Calculated properties

We ran r2SCAN+D3(BJ) on La₂C₂SO in Cm, no. 8 (remark: doubtful: it includes the strain energy of another functional's geometry) and found that its energy of mixing from LaCO and LaCS in the C2/m structure is 143.3 meV/atom.